DFT results

According to r²SCAN ΔSCF on r²SCAN+rVV10 geometries, a surface Cu atom (bonded to H and 8 Cu, and to Si of the adsorbate; 0.1 Å above the adsorbate-free surface's top heavy atom; Cu-Cu 2.45 to 2.68 Å, Cu-adsorbate Si 2.41 Å) beside reacted SiH4 (split into SiH2 (on Cu) and 2 × H (on Cu)) on bare Cu(100) (coverage 0.99 per nm²) (remark: its lab check passed, but had no case like this; other products may be lower) has a core-level Cu 2p3/2 binding energy (from the Fermi level, calibrated to one measured line) of 932.93 eV, a core-level Cu 2p3/2 binding-energy shift (relative to the substrate's own line) of 0.13 eV, an initial-state part of the Cu 2p3/2 shift (relative to the substrate's own line) of 0.02 eV and a final-state (screening) part of the Cu 2p3/2 shift (relative to the substrate's own line) of 0.11 eV.